formula & symmetry & method & remark & result & expt. \\
\hline
LiBaLaTe₃ & Cmcm, No. 63 & r2SCAN+rVV10 & - & Ba 5p PDOS per atom integrated over occupied states 6.0; centre of gravity of the occupied Ba 5p states with respect to the top of the valence band -12.97 eV; La 5d PDOS per atom integrated over occupied states 1.9; La 4f PDOS per atom integrated over occupied states 0.2; centre of gravity of the occupied La 4f states with respect to the top of the valence band -0.84 eV; Te 5s PDOS per atom integrated over occupied states 1.8 & - \\
Fe2Co2Al7 & C2/m & r2SCAN & metallic, and in good metals electrons carry most of the heat & K/μ 1.51; longitudinal speed of sound 7.36 km s⁻¹; shear sound velocity 4.36 km s⁻¹; average elastic wave velocity vm 4.83 km s⁻¹; Debye temperature θD 608 K; κ_min 1.6 W/m·K & - \\
wurtzite AlP & P6₃mc, No. 186 & r2SCAN & - & bulk modulus B0 90 GPa & AlP (F-43m): bulk modulus 95 GPa \\
MoCrC & P2₁/c, No. 14 & r2SCAN & - & elastic modulus c46 24.4 GPa & - \\
Tl₂Zn₃RuF₁₂ & R3̄m, No. 166 & r2SCAN shifted to the HSE06 gap & - & theoretical optical absorption onset relative to Eg 0.04 eV; direct absorption onset at α = 10 μm⁻¹ 5.08 eV; direct contribution to the absorption coefficient at 589 nm 0.00 per μm; ideal solar conversion efficiency of a 0.5 micron thick PV cell without phonon-assisted absorption 1.6 % & - \\
ordered CdSnSb₀.₅P₁.₅ & C2, No. 5 & r2SCAN+rVV10 & - & Sb NQCC (absolute value) 349 MHz; position of the highest-frequency peak in the antimony NQR spectrum 97.9 MHz & - \\
K₃RhF₆ & C2/m, No. 12 & r2SCAN & - & electron band mass 7.20 m0 & - \\
La₂PdPt₃Ge₄ & P4̄m2, No. 115 & r2SCAN & - & imaginary dielectric function ε2 (interband only) at 3 eV 7.8; imaginary dielectric function ε2 (interband only) at 5 eV 8.1 & - \\
Ti₂FeNiIr₂Al₂ & P4̄m2, No. 115 & r2SCAN & - & formation energy -0.83 eV/atom & - \\
La₄Rh₃Pd & Pmm2, No. 25 & r2SCAN & - & CIE L* 80; CIELAB red-green coordinate a* -2; CIELAB b* 2; C* 3 & - \\
MgPd₁₅Bi₄ & P4/mmm, No. 123 & r2SCAN & - & resistivity × MFP, worst axis 45.6 ×10⁻¹⁶ Ω m² & - \\
NbV₂W₃ & C2/m, No. 12 & r2SCAN & - & imaginary dielectric function ε2 (interband only) at 0.5 eV 80; imaginary dielectric function ε2 (interband only) at 0.75 eV 41; imaginary dielectric function ε2 (interband only) at 1 eV 31; imaginary dielectric function ε2 (interband only) at 1.25 eV 29; imaginary dielectric function ε2 (interband only) at 1.5 eV 28; imaginary dielectric function ε2 (interband only) at 2 eV 24 & - \\
Ni₃Co₃Se₈ & R3̄m, No. 166 & r2SCAN & - & CIE L* 78; CIELAB red-green coordinate a* -1; CIELAB b* 3; C* 3 & - \\
Tl4OBrCl & P21/m & r2SCAN+rVV10 & - & electric field gradient (EFG) Vzz at oxygen nuclei -0.50 ×10²¹ V/m²; O quadrupolar asymmetry parameter ηQ 0.01; O NQCC (absolute value) 0.311 MHz; position of the highest-frequency peak in the oxygen NQR spectrum 0.093 MHz; electric field gradient (EFG) Vzz at bromine nuclei -5.37 ×10²¹ V/m²; Br quadrupolar asymmetry parameter ηQ 0.63 & - \\
SrPd₅As₃ & Cmcm, No. 63 & r2SCAN & - & mean Bader basin volume V_Bader of Sr 19.9 Å3; mean Bader basin volume V_Bader of Pd 18.0 Å3; mean Bader basin volume V_Bader of As 18.9 Å3 & - \\
Ag₄AuSe₂ & Cc, No. 9 & r2SCAN & - & Fermi-level DOS projected onto Ag 4d orbitals (per eV per Ag atom) 0.093; Fermi-level DOS projected onto Au 5d orbitals (per eV per Au atom) 0.087; Fermi-level DOS projected onto Se 4p orbitals (per eV per Se atom) 0.58 & - \\